DFT results

1. TaAlBa2O6 [P4/mmm, no. 123], Sn-on-Al substitution (SnAl), 1/4 substitution: PBEsol (remark: doubtful) net spin moment of the cell 0.109 μB, largest spin moment on one atom 0.021 μB
2. HgCdMgTe3 [P3m1, no. 156], Ga-on-Mg substitution (GaMg), 1/4 substitution: HSE06+D3(BJ) (remark: doubtful: the k-mesh, or the interpolation on it, may be too coarse) net spin moment of the cell 0.000 μB, largest spin moment on one atom 0.000 μB
3. β-MgSO4, N-on-O substitution (NO) (site 2 of 3), 6.25% N doping: mBJ net spin moment of the cell 1 μB, largest spin moment on one atom 0.611 μB
4. C, N at a substitutional site (NC) in a sheet, 1/32 substitution: PBE+D3 (remark: doubtful: the moment doesn't fit the electron count, so bands are partly filled on this k-mesh) net spin moment of the cell 0.556 μB, largest spin moment on one atom 0.062 μB
5. BaSrF4 [Pmn21], neutral Sr vacancy, 24-atom cell: PBE net spin moment of the cell 2 μB, largest spin moment on one atom 0.201 μB
6. brucite-type H2CdO2, neutral H vacancy (VH), 30-site supercell: PBE+D3 net spin moment of the cell 1 μB, largest spin moment on one atom 0.764 μB
7. WMoSe4 [P-3m1], Nb substituting for W, 1 in 6: PBE+D3(BJ) (remark: doubtful) net spin moment of the cell 0.198 μB, largest spin moment on one atom 0.036 μB
8. ordered CdSe0.5Te0.5 [P3m1, no. 156], Bi-on-Te substitution (BiTe), 1/9 substitution: PBEsol (remark: doubtful) net spin moment of the cell 0.484 μB, largest spin moment on one atom 0.080 μB
9. K2PtF6 [P-3m1], O substituting for F, 16.7% O: PBE net spin moment of the cell 1 μB, largest spin moment on one atom 0.691 μB
10. Al3NP2 [P3m1, no. 156], neutral Al vacancy (VAl) (next to 3 N and 1 P), 24-site supercell: PBE+D3 (remark: doubtful) net spin moment of the cell 0.000 μB, largest spin moment on one atom 0.000 μB
11. Na6AsPS8 [P-4, no. 81], neutral As-on-S antisite defect (AsS) (next to 1 P), 32-site supercell: LDA net spin moment of the cell 1 μB, largest spin moment on one atom 0.255 μB
12. ordered Hf0.5Zr0.5SiO4 [C2/m, no. 12], neutral Si vacancy (VSi), 36-site supercell: PBEsol net spin moment of the cell 4 μB, largest spin moment on one atom 1.345 μB